Q: What does PBEsol give for sphalerite (ZnS) (under uniaxial strain of +1% in the [111] direction)?
A: The lattice parameter a is 5.368 Å, the volumetric mass density is 4.184 g/cc, the mean nearest-neighbour distance is 2.323 Å, the smallest first-neighbour distance of zinc is 2.323 Å, the longest Zn bond length in the first coordination shell is 2.330 Å and the mean ε_trans is -0.239 %.
Experimentally, unstrained ZnS (α, cubic, F-43m) has a density of 4.09 g/cm³ (293 K). Experimentally, unstrained ZnS (β, F-43m) has a = 5.42 Å.

Task: estimate the SevenNet-0 (machine-learned potential) result for Pd₄GeSi in No. 31 (remark: without LO-TO splitting).
Answer: highest optical phonon frequency at Γ 310 1/cm

Task: estimate the PBEsol result for NaCuZnTe2 in P-4m2.
Answer: C33 73.08 GPa, C44 2.21 GPa and Voigt-Reuss-Hill Poisson ratio ν_VRH 0.408

Task: estimate the GW (G0W0 from PBE) result for potassium thallium chloride (KTlCl₂) in No. 164 (keeping the KTlBr₂ lattice).
Answer: calculated band-gap energy 5.69 eV

Task: estimate the PBEsol result for MnAu intermetallic in No. 221 (remark: not the ground state).
Answer: mean atomic volume 15.9 Å³ per atom

Q: What does PBE give for hafnium zirconium carbide (Hf₄ZrC₅) in No. 139 ((001) biaxial strain, ε = +1.5%)?
A: The electronic DOS in a window of about ±0.2 eV centered on the Fermi energy is 0.135 states/eV per atom, the strain energy per atom is 9.428 meV per atom and the average of the two in-plane principal stresses (tension taken as positive) is 7.791 GPa.

Task: estimate the r2SCAN result for magnesium manganese vanadium fluoride (Mg₂MnVF₁₀) in No. 14.
Answer: calculated gap between occupied and unoccupied bands at the sampled k-points (may overestimate the band gap, reported as 0 below 0.1 eV) 0.00 eV

Q: What does PBEsol give for Li2TaNbO6 in R3?
A: The mean atomic volume is 10.5 Å³ per atom.

Task: estimate the MACE-MPA-0 (machine-learned potential) result for CaSiO₃ in No. 221 (keeping the PbSiO₃ lattice).
Answer: v_L (polycrystal) 7.720 km s⁻¹, aggregate shear-wave velocity V_S 4.841 km s⁻¹ and Debye temperature derived from elastic moduli 719.7 K
As measured, unstrained CaSiO3 (wollastonite, P-1) has a longitudinal speed of sound of 7.48 km/s, a transverse speed of sound of 4.26 km/s and a Debye temperature of 594 K (from elastic constants).

Task: estimate the MACE-MPA-0 (machine-learned potential) result for TaWCo₆ intermetallic in No. 187 ((0001) biaxial strain, ε = +1.5%).
Answer: mean atomic volume 12.2 Å³ per atom

Task: estimate the WC result for cobalt boride (Co₄B₃) in No. 15.
Answer: electronic DOS in a window of about ±0.4 eV centered on the Fermi energy 0.912 states/eV per atom

Task: estimate the MACE-MPA-0 (machine-learned potential) result for SiGe3 in P3m1 (+1.5% biaxial strain in the (0001) plane).
Answer: mean atomic volume 23.2 Å³ per atom